First-principles data

monoclinic hafnia [P21/c, monoclinic], Nb_Hf-C_O associate, charge -2, spin 1/2, on the O site with 4 Hf at a mean 2.20 Å, about C1 symmetry, nucleus: C with 1 Nb at 1.99 Å and 3 Hf at 2.15 to 2.20 Å, part of the defect, 1.99 Å from the atom with the most spin
functional: r2SCAN on HSE06 geometries
Voronoi atomic spin population ρ: -0.002 electrons

reaction Mo(CH2CHCH2)Cp(CO)2* → Mo(CH2CHCH2)(CO)2* + (Cp)* on Mo(321) precovered with 1.8 (Cp) per nm², surface cell area 1.67 nm²
functional: harmonic transition-state theory on rev-vdW-DF2
remark: this method missed its lab check on clean surfaces' barriers; the barrier may be far too high, as the path may not begin at the reactant's lowest pose; a lower path, on which other bonds change too, may exist; only an estimate, as no saddle converged; may be too fast, as any rise to the separated fragments isn't counted
log10 of the reactive uptake coefficient at 300 °C, excluding site blocking by the layer: -1.7

hydrogen-passivated Si(100)-2×1 surface with one hydrogen atom on each dimer atom, etch step (*Si)2(*SiH)SiF + HF(g) + H2O(g) → (*Si)(*SiH)SiF2 + *SiH + H2O(g) (HF breaking the Si-Si back bond, with H2O as the proton's relay; doped with P; P in place of a subsurface Si, two bonds from the site), 1.18 nm² surface cell
functional: rev-vdW-DF2//r2SCAN+rVV10
remark: not checked against measurements; a state is metallic, and so sensitive to the k-mesh; for very heavy doping, and the dopant's effect is uncertain by about 0.1 eV
relative energy of the separated products (separated reactants = 0): -0.19 eV
relative energy of the adsorbed product state (separated reactants = 0): -0.56 eV

amorphous SiOCN with 11% H (modelled as Si40O40N18C10H14), reaction Si-C + H2S → Si-SH + H-C of one molecule with one Si-C bond, at one 1.88 Å bond picked as typical, with the attacked Si bonded to 2 O, 1 N and 1 C, and the leaving C to 2 H and 2 Si at angles of 106°, 106° and 129° to the bond
functional: r2SCAN+rVV10
remark: the glass is a bond-switching model
theoretical HOMO–LUMO gap at Γ of the initial molecule-free cell: 4.34 eV
theoretical Γ–Γ gap of the periodic cell at the reactant-complex geometry: 4.10 eV
theoretical E_g(Γ) at the transition state: 3.66 eV
theoretical E_g (supercell, Γ, product state): 4.17 eV